Simulation summary

When a surface Ge atom (bonded to 3 Ge, and to F of the adsorbate; 0.6 Å below the adsorbate-free surface's top heavy atom) beside reacted XeF2 (split into Xe (with no bond to the surface) and 2 × F (on Ge)) on bare Ge(100), with buckled dimers (p(2×2)) (coverage 0.78 per nm²) is calculated with r2SCAN+rVV10 (remark: other products may be lower), the shortest bond length Ge-Ge is 2.45 Å, the longest bond length Ge-Ge is 2.52 Å and the bond length Ge-F (to the adsorbate) is 1.76 Å.